First-principles data

We ran PBEsol on a (111)-oriented film of cobalt disilicide (CoSi$_{2}$) (about 12 Å thick, with Cu for the outermost Si) and found that its near-Fermi-level density of states (DOS, window half-width ≈ 0.2 eV) is 0.454 states/eV per atom.

We ran PBE on the Zr$_{6}$CN$_{5}$ (010) surface in Cmmm, No. 65 (6.9 Å film) and found that its near-Fermi-level density of states (DOS, window half-width ≈ 0.2 eV) is 0.255 states/eV per atom.